Calculated properties

Calculations on USb2 (space group P4/nmm) with HSE (remark: doubtful: it includes the strain energy of another functional's geometry) yield an enthalpy of formation of -0.7 eV atom⁻¹. Experiment gives it a formation enthalpy of -173.6 kJ/mol (298.15 K, direct reaction calorimetry).

Calculations on monoclinic SbSeCl (space group Cm) with LDA (remark: doubtful: it includes the strain energy of another functional's geometry) yield an enthalpy of formation of -0.6 eV atom⁻¹.

Calculations on hexagonal VTaNa2S4 (space group P-6) with GGA-PBEsol yield an enthalpy of formation of -1.2 eV atom⁻¹.

With optB86b-vdW, we obtain for orthorhombic Ga5PAs3Sb (space group Imm2) (remark: doubtful: it includes the strain energy of another functional's geometry) an enthalpy of formation of -0.3 eV atom⁻¹.